| Formula | Space group | System | lab value | Functional | Remark | Computed Eg [eV] |
|---|---|---|---|---|---|---|
| NiAs-type MgTe | P63/mmc | - | MgTe (phase not stated): band gap 3.49 eV | B1WC | - | 1.68 |
| Sn7STe6 | R-3m | - | - | r2SCAN+rVV10+SOC | doubtful: the gap is so narrow that the bands may be crossed or inverted | 0.08 |
| SnCdSeTe | P63mc | - | - | hybrid DFT (HSE06) | - | 0.80 |
| Cs2ThBr2I4 | C2/m | - | - | hybrid DFT (HSE06) | - | 4.17 |
| CdS | P3221 | on the lattice of HgS | unstrained CdS (wurtzite, P63mc): band gap 2.42 eV (at Γ) | HSE06+D3(BJ) | - | 1.49 |
| hexagonal GeSb4Te7 | - | +0.75% uniaxial strain along [11-20] | GeSb4Te7 (amorphous): optical gap 0.5 eV (film, optical transmission) | B1WC | doubtful | 0.74 |
| γ-Mg2GeO4 | - | +3.6% uniaxial strain along [001], other dimensions held | Mg2GeO4 (spinel, Fd-3m): optical gap 5.1 eV (film, spectroscopic ellipsometry) | mBJ | - | 5.10 |
| WCu3 | Pm-3m | - | - | hybrid DFT (HSE06) | - | 0.00 |
| ZrAgCu4 | F-43m | - | - | HISS | - | 0.00 |
| MgZnSe2 | P-4m2 | at 2 GPa | - | LC-ωPBE | - | 7.68 |
| Cu2CdSiS2Te2 | C2 | +2% uniaxial strain along [001] | - | hybrid DFT (HSE06) | - | 1.60 |
| HAlO2 | R3m | - | - | DSH | - | 9.48 |
| fluorite ThO2 | - | at 6 GPa | ThO2 (Fm-3m) at ambient pressure: band gap 5.75 eV | hybrid DFT (HSE06) | - | 6.20 |
| NaAuZn2Sn | I4mm | on the lattice of SrAuZn2Sn | - | HISS | - | 0.00 |
| Na4PdPtSe4 | Cm | - | - | evGW@r2SCAN | - | 2.06 |
| Tl2Te5 | I4/m | - | - | hybrid DFT (HSE06) | - | 0.72 |
| Na2CsNbO4 | I-42m | - | - | DFT-LDA | - | 3.95 |
| Pd2Sn3 | P-3m1 | - | - | DFT (r2SCAN) | - | 0.00 |
| MgHfZnGa | Pmmm | on the lattice of MgTiZnGa | - | HISS | - | 0.00 |
| MgCd2Te3 | Cc | - | - | mTASK | - | 3.01 |
| TiNi2As2 | P-3m1 | - | - | DFT (r2SCAN) | - | 0.00 |
| Sb2Se2Te | R3m | - | - | EV93 | - | 0.52 |
| GaAlB2P4 | Pm | -0.8% biaxial strain in the (100) plane | - | PBE0 | - | 1.78 |
| AgNbWAl9 | Fmm2 | - | - | hybrid DFT (HSE06) | - | 0.00 |